DFT results

With DFT-PBEsol, we obtain for a Sb-for-S substitution in cubic zirconium oxysulfide (1 of 8 replaced) an energy of substitution of 4.14 eV.

Calculations on Nb substituting for Sc in ScHf5 [P-62m] (1 in 6) with DFT-r2SCAN (remark: doubtful: it includes the strain energy of another functional's geometry) yield an energy of substitution of 0.56 eV.

With PET-OMat-S (machine-learned potential), we obtain for a Sb-for-Si substitution in CaF2-type cobalt disilicide (1 of 16 replaced) an energy of substitution of 1.54 eV.

Calculations on a B-for-C substitution in Si2CGe [R3m, #160] (1 of 7 replaced) with TPSS (remark: doubtful: it includes the strain energy of another functional's geometry) yield an energy of substitution of -1.24 eV.

With DFT-PBEsol, we obtain for a Ta-for-Ti substitution in H-phase Ti2AlC (1 of 16 replaced) an energy of substitution of 0.12 eV.

With DFT (LDA), we obtain for a N-for-O substitution in rutile stannic oxide [P4_2/mnm, #136] (doped at 1 in 16, biaxially strained by +2% in the (001) plane) (remark: doubtful: it includes the strain energy of another functional's geometry) an energy of substitution of 4.25 eV.

With DFT-r2SCAN, we obtain for a P-for-O substitution (site 1 of 4) in Y2TaNbO8 [C2, #5] (1 of 16 replaced) an energy of substitution of 7.70 eV.

Calculations on a Pb-for-Ba substitution in fluorite-type barium fluoride (1 of 8 replaced) with LAK (remark: doubtful: it includes the strain energy of another functional's geometry) yield an energy of substitution of 4.59 eV.

Calculations on a Se-for-I substitution in Cs2PtIBr3 [Amm2, #38] (1 of 4 replaced) with SevenNet-0 (machine-learned potential) yield an energy of substitution of 1.08 eV.

Calculations on Ni substituting for Fe in bcc Fe [Im-3m] (1 in 32) with DFT-PBEsol yield an energy of substitution of 0.33 eV.

Calculations on a Cl-for-Se substitution (site 1 of 4) in BiSbSe2Te [Cm, #8] (1 of 12 replaced) with r²SCAN+D3(BJ) yield an energy of substitution of -0.12 eV.

With DFT-PBEsol, we obtain for a Ga-for-Al substitution (site 2 of 2) in Al2AsSb [P2, #3] (1 of 12 replaced) an energy of substitution of 0.14 eV.

With DFT-PBEsol, we obtain for an Y-for-Nb substitution in NbSi3C4 [P3m1, #156] (1 of 4 replaced) an energy of substitution of 0.34 eV.

With r²SCAN+D3(BJ)-ATM, we obtain for an Er-for-Ti substitution in TiSi2O6 [C2, #5] (1 of 4 replaced) (remark: doubtful: it includes the strain energy of another functional's geometry) an energy of substitution of 1.86 eV.

Calculations on a Cd-for-Ga substitution in In2GaAlAs4 [Pmm2, #25] (1 of 4 replaced) with DFT (LDA) (remark: doubtful) yield an energy of substitution of 0.88 eV.

Calculations on a Sb-for-Si substitution in Ca2Mg3Si [R-3m, #166] (1 of 4 replaced) with revPBE (remark: doubtful: it includes the strain energy of another functional's geometry) yield an energy of substitution of -1.13 eV.

Calculations on an Y-for-Ba substitution in cubic perovskite barium tin oxide (1 of 7 replaced) with DFT-PBEsol yield an energy of substitution of -0.13 eV.

With PET-OMAD-S (machine-learned potential), we obtain for Ga substituting for Re in HgReO3 [Pm-3m] (1 in 8) an energy of substitution of -0.73 eV.

Calculations on Pb substituting for Sn in Nb2CSn MAX phase [P63/mmc] (1 in 8) with DFT-PBE (remark: doubtful: it includes the strain energy of another functional's geometry) yield an energy of substitution of 0.53 eV.

With DFT-PBE, we obtain for a Si-for-Ga substitution in gallium(III) arsenide (GaAs) [P-3m1, #164] (1 of 18 replaced) an energy of substitution of 0.32 eV.

With DFT-PBEsol, we obtain for a Mo-for-vanadium substitution in Hf2VTiSi4 [Pm, #6] (1 of 4 replaced) an energy of substitution of 0.21 eV.

Calculations on a Cd-for-Ga substitution in Sc2InGaO6 [R3, #146] (1 of 4 replaced) with SevenNet-0 (machine-learned potential) yield an energy of substitution of 3.04 eV.

With PW91, we obtain for a Bi-for-Pb substitution in Pb2SnS3 [P-3m1, #164] (1 of 8 replaced) (remark: doubtful: it includes the strain energy of another functional's geometry) an energy of substitution of 1.07 eV.

With DFT-PBEsol, we obtain for a Te-for-Sb substitution in In3P2Sb [P3m1, #156] (1 of 4 replaced) (remark: doubtful) an energy of substitution of -0.16 eV.

With DFT-PBE, we obtain for a W-for-Ta substitution in Li2TaNbO6 [Amm2, #38] (1 of 4 replaced) an energy of substitution of 3.18 eV.

Calculations on a N-for-S substitution (site 5 of 6) in NbSnS3Se [Cm, #8] (1 of 18 replaced) with PET-MAD-S 1.6 (machine-learned potential) (remark: doubtful: it includes the strain energy of another functional's geometry) yield an energy of substitution of 1.29 eV.

Calculations on a Cl-for-Se substitution in WMoSe2Te2 [P-6m2, #187] (1 of 8 replaced) with rev-vdW-DF2 yield an energy of substitution of 0.64 eV.

With DFT-PBEsol, we obtain for a B-for-Zn substitution in kesterite CZGSe (1 of 4 replaced) an energy of substitution of 2.28 eV.

Calculations on a Li-for-Ni substitution in Pt3NiAl4 [R3, #146] (1 of 4 replaced) with DFT-PBEsol yield an energy of substitution of 0.17 eV.

Calculations on a Pd-for-Cu substitution in RbCuHfN2 [P-4m2, #115] (1 of 6 replaced) with DFT-PBE yield an energy of substitution of 0.93 eV.

Calculations on Sb substituting for Sn in SnGe7 [Pmm2] (1 in 4) with DFT-PBE (remark: doubtful: it includes the strain energy of another functional's geometry) yield an energy of substitution of 0.31 eV.

Calculations on a Pb-for-Ga substitution in In3GaSe3S [P3m1, #156] (1 of 4 replaced) with PET-OMat-S+D3(BJ) (machine-learned potential) yield an energy of substitution of 1.09 eV.